Calculated properties

- OH-terminated amorphous Al2O3 (7.2 OH nm⁻²), Mo(CO)6 adsorbed on a full inhibitor layer of iodoethane (bound by EtI + H* → C2H5* + HI; 4.5 per nm²), less one molecule per cell,, in-plane cell area 1.11 nm²: rev-vdW-DF2//r²SCAN+rVV10 (remark: not checked against measurements; one patch of a glass that a learned potential made; the slab has a lower form) molecular adsorption energy (negative if bound) -0.46 eV
- clean tungsten (110) surface, pentakis(dimethylamido)tantalum adsorbed on a full inhibitor layer of aniline (bound by aniline → C6H6N* + ½ H2; 2.0 per nm²), less one molecule per cell,, in-plane cell area 1.48 nm²: r²SCAN+rVV10 (remark: not checked against measurements) molecular adsorption energy (negative if bound) -1.26 eV
- amorphous SiO2 with 4.1 OH per nm², TaCl5 adsorbed on a full inhibitor layer of (dimethylamino)trimethylsilane (bound by SiMe3(NMe2) + H* → SiC3H9* + C2H7N; 2.8 per nm²), 1.45 nm² cell: r²SCAN+rVV10 (remark: not checked against measurements; one patch of a glass that a learned potential made; the slab has a lower form) molecular adsorption energy (negative if bound) -0.53 eV
- non-crystalline Si3N4 with 4.3 surface NH2 and 4.3 surface NH per square nanometer, tetrakis(dimethylamido)hafnium adsorbed on a full inhibitor layer of butanal (bound by butanal → C4H8O*; 0.9 per nm²), in-plane cell area 1.16 nm²: optB88-vdW//r²SCAN+rVV10 (remark: not checked against measurements; one patch of a glass that a learned potential made; the slab has a lower form) molecular adsorption energy (negative if bound) -1.28 eV